When the AgCoAs4 (11-20) surface (space group R-3m) (6.3-Å-thick slab) is calculated with PBE, the mean NN distance is 2.416 Å, the slab thickness d between the centres of the outermost atoms is 4.473 Å and the minimum interatomic distance is 2.303 Å.
We ran PBEsol on a (001) thin film of VSr2O4 (ca. 13 Å thick, outermost strontium exchanged for barium) and found that its mean NN distance is 2.112 Å, its height difference Δz between the highest and lowest atoms is 10.27 Å and its separation between a replacement atom and the closest atom in the rest of the thin film is 2.671 Å.
We ran PBE on the (100) surface of TaMo (space group Cmmm) (8.1 Å film) and found that its mean NN distance is 2.673 Å, its slab thickness d between the centres of the outermost atoms is 6.282 Å and its minimum interatomic distance is 2.615 Å.
We ran rev-vdW-DF2 on an ultrathin sheet of tetragonal SnBaF4 (1L) and found that its mean NN distance is 2.345 Å, its height difference Δz between the highest and lowest atoms is 8.318 Å and its unit cell dimension a is 4.377 Å.
We ran PBE on the (010) surface of HfTiSi4 (space group Amm2) (7.2 Å film) and found that its mean NN distance is 2.498 Å, its slab thickness d between the centres of the outermost atoms is 6.038 Å and its minimum interatomic distance is 2.369 Å.
When an ultrathin sheet of TiS3 (space group P2_1/m) (N = 2 layers) is calculated with PBE+D3(BJ), the mean NN distance is 2.247 Å, the height difference Δz between the highest and lowest atoms is 14.29 Å and the mean interlayer spacing ⟨d⟩ is 8.627 Å.
When the NbTiCN (11-20) surface (space group R3m) (9.2-Å-thick slab) is calculated with PBEsol, the mean NN distance is 2.074 Å, the slab thickness d between the centres of the outermost atoms is 7.711 Å and the minimum interatomic distance is 1.967 Å.
When the hexagonal close-packed Ti (0001) surface (9.2-Å-thick slab) is calculated with PBEsol, the mean NN distance is 2.712 Å, the slab thickness d between the centres of the outermost atoms is 6.678 Å and the minimum interatomic distance is 2.712 Å.
When the MoW2Si6 (001) surface (space group C222) (13.2-Å-thick slab) is calculated with PBEsol, the mean NN distance is 2.496 Å, the slab thickness d between the centres of the outermost atoms is 11.08 Å and the minimum interatomic distance is 2.429 Å.
We ran PBE on the AlIn2As2Sb (100) surface (space group Imm2) (8.7-Å-thick slab) and found that its mean NN distance is 2.603 Å, its slab thickness d between the centres of the outermost atoms is 7.160 Å and its minimum interatomic distance is 2.458 Å.
When the (010) surface of TiNbSi2 (space group Cmmm) (6.7 Å film) is calculated with PBEsol, the mean NN distance is 2.573 Å, the slab thickness d between the centres of the outermost atoms is 4.406 Å and the minimum interatomic distance is 2.562 Å.
We ran PBEsol on the (001) surface of ScInN2 (space group I41/amd) (4.5 Å film) and found that its mean NN distance is 2.192 Å, its slab thickness d between the centres of the outermost atoms is 2.385 Å and its minimum interatomic distance is 2.091 Å.
When the (100) surface of PtPdSi (space group C2/m) (6.5 Å film) is calculated with PBEsol, the mean NN distance is 2.396 Å, the slab thickness d between the centres of the outermost atoms is 4.538 Å and the minimum interatomic distance is 2.352 Å.
We ran PBEsol on the TaGeSi (0001) surface (space group P3_212) (4.4-Å-thick slab) and found that its mean NN distance is 2.547 Å, its slab thickness d between the centres of the outermost atoms is 2.790 Å and its minimum interatomic distance is 2.494 Å.
When the chalcopyrite GaCuS2 (110) surface (space group I-42d) (7.6-Å-thick slab) is calculated with PBE, the mean NN distance is 2.266 Å, the slab thickness d between the centres of the outermost atoms is 6.365 Å and the minimum interatomic distance is 2.218 Å.
We ran PBE on the Zn2Ca2S3Se (11-20) surface (space group P3m1) (10.4-Å-thick slab) and found that its mean NN distance is 2.473 Å, its slab thickness d between the centres of the outermost atoms is 9.053 Å and its minimum interatomic distance is 2.272 Å.